Simulation summary

* wurtzite aluminum nitride, Ge-on-Al substitution neighboring the N self-interstitial (Ge_Al–N_i), charge 0, atom: Al with 5 N at 1.91 to 2.03 Å, 2.0 Å from the defect: r2SCAN ΔSCF (remark: such values missed their lab check, which had only other elements) Al 2p binding energy shift with respect to the pristine bulk 0.11 eV, Al 2p BE shift due to initial-state effects, relative to the perfect lattice 0.18 eV, final-state contribution to the Al 2p core-level shift relative to the perfect crystal -0.07 eV